Calculated properties

formula, symmetry, system, functional, cell volume per atom [Å³ per atom]
ordered PbZr0.5Ti0.5O3, No. 99, -2.4% biaxial strain in the (100) plane, CHGNet 0.3.0 (machine-learned potential), 14.2
Ti4Si3C, No. 69, -, PET-MAD-S 1.6 (machine-learned potential), 13.8
MgNi2O3, No. 164, -2% biaxial strain in the (0001) plane, PBEsol, 8.9
PbSi3C2Ge2, No. 156, at 6 GPa, rev-vdW-DF2, 15.6